Calculated properties

Compound  Method  Remark  Thermodynamic threshold energy at 0 K [eV]
dissociative electron attachment to gas-phase SeO2Cl2 yielding SeOCl2⁻ + O  ωB97M-V//ωB97X-D3(BJ)  not checked against measurements  -0.72
Mn⁺ + S + 2e⁻ channel of gas-phase MnS electron ionization  CCSD(T)//ωB97X-D3(BJ)  not checked against measurements  10.19
the gas-phase dissociative ionization e⁻ + Ta(NtBu)H3 → Ta(NtBu)H2 + H⁺ + 2 e⁻  B2GP-PLYP-D3(BJ)//ωB97X-D3(BJ)  not checked against measurements  16.96
electron-induced heterolytic cleavage AlHI2 → AlI2⁺ + H⁻ in the gas phase  B2GP-PLYP-D3(BJ)//ωB97X-D3(BJ)  not checked against measurements  9.88
electron-induced fragmentation of a free TiCl3(OAc) molecule into TiCl3 + OAc⁺ + 2e⁻ with the ion in a rearranged structure  B2GP-PLYP-D3(BJ)//ωB97X-D3(BJ)  not checked against measurements  11.83
Cl⁺ fragment ion production via e⁻ + YOCl → YO + Cl⁺ + 2e⁻ in the gas phase  PBE0-D3(BJ)//ωB97X-D3(BJ)  not checked against measurements  17.62
gas-phase dissociative ionization e⁻ + AlHPh → AlH⁺ + Ph + 2 e⁻  PBE0-D3(BJ)//ωB97X-D3(BJ)  not checked against measurements  10.61
the gas-phase dissociative electron attachment e⁻ + Ru(CO)3(PF3) → Ru(CO)3⁻ + PF3  r2SCAN-D4//ωB97X-D3(BJ)  not checked against measurements  -0.24
gas-phase DEA pathway of V(NH2)2 with V(NH2)⁻ as the ionic fragment and NH2 as the neutral fragment  CCSD(T)//ωB97X-D3(BJ)  not checked against measurements  3.17
the gas-phase dissociative electron attachment e⁻ + ZrClBr → ZrBr⁻ + Cl  B2GP-PLYP-D3(BJ)//ωB97X-D3(BJ)  not checked against measurements; spin-contaminated  4.30
gas-phase dissociative electron attachment e⁻ + MoMeF2 → MoF2⁻ + CH3  CCSD(T)//ωB97X-D3(BJ)  not checked against measurements; a ground state's spin is unsure  1.18
the gas-phase ion-pair formation e⁻ + ZrCl2(NEtMe) → ZrCl2⁻ + NEtMe⁺ (rearranged) + e⁻  r2SCAN-D4//ωB97X-D3(BJ)  not checked against measurements  7.99
gas-phase dissociative ionization e⁻ + WO2(OiPr)2 → WO2(OiPr)⁺ + OiPr + 2 e⁻  B2GP-PLYP-D3(BJ)//ωB97X-D3(BJ)  not checked against measurements  13.23
dissociative attachment of a free electron to an isolated SiBr molecule producing Si and Br⁻  B2GP-PLYP-D3(BJ)//ωB97X-D3(BJ)  not checked against measurements  0.47
gas-phase dissociative ionization e⁻ + SiMe3(O2CH) → SiMe2(O2CH) + CH3⁺ + 2 e⁻  ωB97M-V//ωB97X-D3(BJ)  not checked against measurements  13.70
gas-phase electron-impact dissociative ionization e + CHFBrI → CHFI⁺ + Br + 2e  CCSD(T)//ωB97X-D3(BJ)  -  10.78
electron-impact dissociative attachment of BFCl gas forming BCl and F⁻  ωB97M-V//ωB97X-D3(BJ)  not checked against measurements  1.96
gas-phase dissociative ionization e⁻ + BMe3(AsH3) → BMe3 + AsH3⁺ + 2 e⁻  r2SCAN-D4//ωB97X-D3(BJ)  not checked against measurements  9.76
gas-phase dissociative electron attachment e⁻ + GeEt → Ge + C2H5⁻  PBE0-D3(BJ)//ωB97X-D3(BJ)  not checked against measurements; an atom's spin-orbit lowering may be too small  2.79
the gas-phase dissociative ionization e⁻ + WCl4(OH) → WCl3(OH)⁺ + Cl + 2 e⁻  PBE0-D3(BJ)//ωB97X-D3(BJ)  not checked against measurements  10.83
gas-phase ion-pair formation e⁻ + BH(NMe3) → B(NMe3)⁺ + H⁻ + e⁻  CCSD(T)//ωB97X-D3(BJ)  not checked against measurements; a ground state's spin is unsure  8.03
gas-phase dissociative electron attachment e⁻ + HfMe → Hf + CH3⁻  r2SCAN-D4//ωB97X-D3(BJ)  not checked against measurements; an atom's spin-orbit lowering may be too small  3.02
the gas-phase dissociative ionization e⁻ + CaS → Ca + S⁺ + 2 e⁻  B2GP-PLYP-D3(BJ)//ωB97X-D3(BJ)  not checked against measurements  13.46
gas-phase ion-pair formation e⁻ + CaMe2 → CaMe⁺ + CH3⁻ + e⁻  B2GP-PLYP-D3(BJ)//ωB97X-D3(BJ)  not checked against measurements  7.56